Calculated properties

monoclinic Mo$_2$W$_2$S$_3$Se$_5$ (Cm), +2% isotropic strain within the (100) plane by PET-OMat-S+D3(BJ) (machine-learned potential) -> cell volume per atom 19.5 A^3/atom